| Compound | Case | Functional | Remark | Activation barrier from the adsorbed reactant [eV] |
|---|---|---|---|---|
| reaction dmpd* → CH3C(CH)CHC(CH2)CH3* + H* on Ru(0001) | dmpd: 2,4-dimethylpentadienyl | r2SCAN+rVV10//rev-vdW-DF2 | the same calculation in rev-vdW-DF2 missed its lab check | 0.30 |